First-principles data

| Formula | System | Method | Remark | Electric quadrupole interaction constant C_Q(⁶⁷Zn) [MHz] | Quadrupolar asymmetry |
|---|---|---|---|---|---|
| InGaZnO4 (amorphous, low density, 5.24 g/cm³) | Zn atom (bonded to 4 O at 1.91 to 2.04 Å), quenched, defect-free, sample ID 1 | r2SCAN | such values missed their lab check; a learned potential made the glass | 36.0 | 0.66 |